We ran PBEsol on HSE06 geometries on a defect pair of a Li substitutional on Al and an O substitutional on N in wurtzite aluminum nitride (charge 0, spin 1/2, about Cs symmetry, nucleus: Al with 4 N at 1.87 to 1.91 Å, 1.89 Å from the atom with the most spin, mean of 2 alike) (remark: the isotropic part lacks core polarization) and found that its a_iso(²⁷Al) is -18.9 MHz and its b(²⁷Al) = (A_∥ − A_iso)/2 is 0.63 MHz.

We ran PBEsol on HSE06 geometries on a defect pair of a C substitutional on O and a Ca substitutional on Al in corundum (alumina) (charge -1, spin 1, about C1 symmetry, nucleus: Al with 5 O at 1.86 to 2.01 Å and 1 C at 1.94 Å, 1.94 Å from the atom with the most spin) (remark: the isotropic part lacks core polarization) and found that its a_iso(²⁷Al) is 25.8 MHz and its b(²⁷Al) = (A_∥ − A_iso)/2 is 4.87 MHz.